Calculated properties

An O atom (bonded to 1 In, 1 Ga and 1 Zn at 1.81 to 2.07 Å) in a-InGaZnO4 at a low density of 5.24 g/cm³ (pristine, quenched model 1) was studied in LAK on r²SCAN geometries (remark: such values missed their lab check; a learned potential made the glass), where its quadrupole coupling C_Q of ¹⁷O equals 4.37 MHz.